Formula; Symmetry; Case; Method; Remark; Quadrupole coupling constant C_Q(²⁷Al) [MHz]; Voronoi spin population of the atom [electrons]
wurtzite AlN; P63mc; W on Al's site, charge -1, spin 2, about Cs symmetry, nucleus: Al with 4 N at 1.85 to 1.91 Å, 2.92 Å from the atom with the most spin, mean of 2 alike; DD-PBE0 on HSE06 geometries; sensitive to the k-mesh; -3.96; 0.103
α-Al2O3; R-3c; C on Al's site next to Ga on Al's site, charge +2, spin 1/2, about C1 symmetry, nucleus: Al with 6 O at 1.83 to 1.97 Å, 1.86 Å from the atom with the most spin; r2SCAN on HSE06 geometries; -; -2.31; -0.008